Calculated properties

r²SCAN+rVV10 gives Hf2TiS2Se4 (space group No. 5) a formation energy of -1.56 eV per atom.